Simulation summary

rev-vdW-DF2 run on reaction Zr(cyclo[C(CH3)CHCCHCH])(MeCp)* → Zr(MeCp)* + cyclo[C(CH3)CHCCHCH]* on Al-terminated D023-ZrAl3(110) (remark: the saddle has no imaginary mode on a rigid slab; the barrier may be too low, as DFT didn't follow the whole path; DFT didn't follow the whole path) finished: Zr-C distance in the transition state (breaking bond) = 3.65 Å, net Bader charge on the adsorbate in the transition state = -0.80 e, zero-point correction to the forward barrier = -0.02 eV